Calculated properties

Formula, Symmetry, Case, Theory, Remark, Result, experimental value
cubic Sr2MgWO6(111) surface, -, "terminated by a half-occupied layer of Mg, with SrO3 beneath", r²SCAN, -, outward shift δz of outer Mg atoms with respect to mid-slab -0.38 Å, -
HfZrO4, Pc, "aluminum-gallium pair (Al_Hf–Ga_Hf), ordered mixed crystal", r²SCAN, some electrons of Al_Hf–Ga_Hf(-4) may be the host's own; Al_Hf–Ga_Hf(-4) may not be converged, transition level ε(2-/4-) measured from the VBM 4.44 eV, -
layered perovskite Sr2IrO4, -, "interchange of one Ir atom and one Sr atom, charge: 0", r²SCAN, "ends as another defect, in which an exchanged atom lies far from the site that it was given", energy cost of swapping two nearby atoms 4.75 eV, -
CsCl-type NiSi(100) surface, -, "terminated by a half-occupied layer of Ni, with Si beneath", r²SCAN, -, vacuum work function 4.98 eV, NiSi (Pnma): work function 4.82 eV
Fe2B7(010) surface, Pbam, "B-terminated, with FeB, B and B beneath and, on the other side, terminated by 2 B, with B beneath", r²SCAN, -, surface energy γ̄ (mean of top and bottom surfaces) 2.40 J m⁻²; azimuthally averaged mean surface stress (tensile > 0) 1.6 N/m, -
Sr2GeO4, P21/c, "(011) surface, ending in O over O, O and Ge, from the bulk band edges", HSE06, -, VBM depth below vacuum 7.34 eV, -
Cd4Te3Se, Pmm2, "tellurium on the cadmium site (Te_Cd), Wyck. 1a, frac. coords. 0 0 0, most defect-favoring growth limit", r²SCAN+rVV10 with HSE06 band edges, further charges may be stable, formation energy E_f of the defect with charge +2 for a Fermi level at the top of the valence band 0.76 eV; formation energy E_f of the defect with charge +1 for a Fermi level at the top of the valence band 0.89 eV; formation energy E_f of the defect with charge 0 for a Fermi level at the top of the valence band 1.40 eV; formation energy E_f of the defect with charge -1 for a Fermi level at the top of the valence band 2.74 eV; formation energy E_f of the defect with charge -2 for a Fermi level at the top of the valence band 4.02 eV, -
Sr3CaO4, Cmmm, vanadium-on-calcium substitution, r²SCAN with HSE06 band edges, -, number of unpaired spins in charge state +3 0.00; number of unpaired spins in charge state +2 1; number of unpaired spins in charge state +1 2; number of unpaired spins in charge state 0 3, -
Gd3GaO6(010) surface, Cmc2_1, "terminated by 2 O, with O and 3 Gd beneath, from the bulk band edges", r²SCAN, -, VBM depth below vacuum 6.04 eV, -
As2SO6, P2_12_12, "fluorine-on-oxygen substitution (F_O), 4c position, (x, y, z) = (0.09, 0.24, 0.87)", r²SCAN+rVV10 with HSE06 band edges, further charges may be stable, 0–0 transition energy for hole capture starting from charge state -1 3.03 eV; lattice relaxation energy for hole capture by the -1 charge state 2.05 eV; mean energy of the phonons coupled to hole capture by a centre of charge -1 38 meV; classical activation energy for non-radiative capture of a hole by the defect with charge -1 0.12 eV; peak emission energy Eem for hole capture at charge -1 (if radiative) 0.98 eV; photoluminescence linewidth at 300 K for recombination of a valence-band hole with the defect in charge state -1 0.83 eV, -
Al2Ge2O7, C2/c, "nitrogen-on-oxygen substitution (N_O), 8f site, fractional coordinates 0.1, 0.08, 0.1", r²SCAN with HSE06 band edges, -, zero-phonon line energy E_ZPL for capture of an electron by the defect with charge 0 2.82 eV; relaxation energy for electron capture in charge state 0 1.44 eV; mean phonon energy Eph for capture of an electron by the 0 charge state 67 meV; lower-bound Huang-Rhys factor for capture of an electron by the defect with charge 0 21.6; classical barrier height Eb for radiationless electron capture at defect charge 0 0.33 eV; PL band maximum ħω_max for radiative capture of a CBM electron in charge state 0 1.38 eV, -
Mg2Ga2Te5, P-3m1, -, HSE06, -, computed 1L band gap 0.95 eV, -
BaSi6N8(110) surface, Imm2, "terminated by a half-occupied layer of Ba, with N beneath, from the bulk band edges", r²SCAN, -, CBM depth below vacuum 0.34 eV, -
BaMg(CO3)2, R-3, "magnesium-site vacancy (V_Mg), Δμ at the growth limit of lowest defect ΔHf", r²SCAN with HSE06 band edges, -, defect formation energy at mid-gap -0.05 eV, -
quartz (SiO2), P3_221, carbon-fluorine pair (C_O–F_i), HSE06, C_O–F_i(-3) can rearrange into a lower defect; C_O–F_i(-3) may not be converged; C_O–F_i can rearrange into a lower defect, transition level ε(1-/3-) measured from the VBM 6.27 eV; transition level ε(1-/3-) measured down from the CBM 1.52 eV, -
Mg3HgSe4, P-43m, selenium on the mercury site (Se_Hg), r²SCAN+rVV10 with HSE06 band edges, further charges may be stable, transition level ε(2+/1+) measured from the VBM 0.44 eV; transition level ε(2+/1+) measured down from the CBM 1.89 eV; transition level ε(1+/0) measured from the VBM 0.80 eV; donor ionization energy (1+/0) 1.53 eV; transition level ε(0/2-) measured from the VBM 2.03 eV; transition level ε(0/2-) measured down from the CBM 0.30 eV, -
Ba3CaRuO6(01-12) surface, R-3c, "O-terminated, with BaCa beneath, from the bulk band edges", HSE06, -, CBM depth below vacuum 1.75 eV, -
TaMn2 Laves phase(10-11) surface, -, "Ta-terminated, with 2 Mn beneath", r²SCAN, -, vacuum work function 4.12 eV, -
AlWO4(010) surface, Cmmm, "O-terminated, with AlWO2 beneath, from the bulk band edges", r²SCAN+U, -, CBM depth below vacuum 4.51 eV, -
MgHgZn2Se4(110) surface, I-42m, "Zn2Se2-terminated, with MgHgSe2 beneath, from the bulk band edges", r²SCAN+rVV10, -, VBM depth below vacuum 6.07 eV, -
inverse spinel Zn2SnO4(001) surface, Imma, "Zn-terminated, with 2 O beneath, from the bulk band edges", r²SCAN, -, CBM depth below vacuum 4.28 eV, Zn2SnO4 (Fd-3m): electron affinity 4.33 eV
ZnS, F-43m, "tungsten interstitial migration, zinc-blende, neutral", r²SCAN, "The program warned of excitonic_instability at the lowest form or on the highest hop, so an electronic state may not be the lowest; At the highest saddle the closed shell isn't the lowest electronic state; If the spin changes on the way, to 4 unpaired electrons, the barrier in r2SCAN could be as low as 0.61 eV; If the spin changes on the way, to 4 unpaired electrons, the barrier in HSE06 could be as low as 0.64 eV; If the spin changes on the way, to 2 unpaired electrons, the barrier in r2SCAN in the smaller cell could be as low as 0.98 eV", migration barrier in all three dimensions 1.36 eV, -
wurtzite GaN, -, boron-manganese pair (B_Ga–Mn_Ga), HSE06, shallow levels aren't counted, max. stable charge state 2 e; most negative stable charge state -1 e, -
Ti3ZnN, Pm-3m, Sc in dilute solid solution, r²SCAN, it replaces Ti, solution energy at the solubility limit 0.30 eV; volume change ΔV 4.6 Å³ per solute atom, -
Ba4Bi3O10(105) surface, I4/mmm, "terminated by a half-occupied layer of Ba2O, with O beneath", r²SCAN, -, direction-averaged surface stress (tensile positive) 0.9 N/m, -
B2 ScAl, Pm-3m, "(100) surface, ending in Sc over Al", r²SCAN, -, vacuum work function 3.38 eV, -
Ba4Zr3O10(100) surface, I4/mmm, "Ba4Zr3O10-terminated, with Ba4Zr3O10 beneath", r²SCAN, -, outward shift δz of outer Zr atoms with respect to mid-slab -0.12 Å; outward shift δz of outer Ba atoms with respect to mid-slab -0.15 Å, -
Mg3Ir3Si8(110) surface, F-43m, "MgSi2-terminated, with 2 Ir and 4 Si beneath", r²SCAN, -, vacuum work function 4.21 eV, -
Nb6MoMn, I4/mmm, "(101) surface, ending in Nb over Mo", r²SCAN, -, vacuum work function 4.03 eV, -
Co4Ga(121) surface, I4/m, "Co4Ga-terminated, with Co4Ga beneath", r²SCAN, -, vacuum work function 4.90 eV, -
Dy2O3, Ia-3, "chromium-on-dysprosium substitution (Cr_Dy), 8a position with (x, y, z) = (0, 0, 0)", r²SCAN with HSE06 band edges, -, zero-phonon line energy E_ZPL for capture of an electron by the defect with charge +1 3.72 eV; relaxation energy for electron capture in charge state +1 0.97 eV; mean phonon energy Eph for capture of an electron by the +1 charge state 66 meV; lower-bound Huang-Rhys factor for capture of an electron by the defect with charge +1 14.7; classical barrier height Eb for radiationless electron capture at defect charge +1 1.95 eV; PL band maximum ħω_max for radiative capture of a CBM electron in charge state +1 2.75 eV, -
SrAl2O4, P21, interstitial O, HSE06, -, transition level ε(1+/0) measured from the VBM 0.49 eV; donor ionization energy (1+/0) 5.46 eV; acceptor ionization energy (0/1-) 2.92 eV; transition level ε(0/1-) measured down from the CBM 3.03 eV; transition level ε(1-/2-) measured from the VBM 2.93 eV; transition level ε(1-/2-) measured down from the CBM 3.02 eV, -